| Compound | Case | Method | Remark | Binding energy E_b of the tungsten 4f7/2 level with respect to the Fermi energy after calibration to one experimental line [eV] | W 4f7/2 CLS relative to the substrate component [eV] |
|---|---|---|---|---|---|
| adsorbate-free W(110) | surface W atom (bonded to H and 10 W, and to C and Si of the adsorbate; 0.1 Å above the adsorbate-free surface's top heavy atom) beside reacted SiMe3(NHSiMe3) (split into C5H16NSi2 (on W) and CH3 (on W)), coverage 0.88 × 10¹⁴ cm⁻² | PBEsol ΔSCF on r2SCAN+rVV10 geometries | its lab check passed, but had no case like this; other products may be lower | 31.23 | -0.16 |